Calculated properties

r2SCAN meta-GGA predicts that Al4ScY5 [P4/mmm] has a length of lattice vector a of 3.619 Å, a length of lattice vector c of 18.76 Å, a D_calc of 4.037 g/cm3, a mean nearest-neighbor separation of 3.148 Å and a min. internuclear distance of 3.121 Å.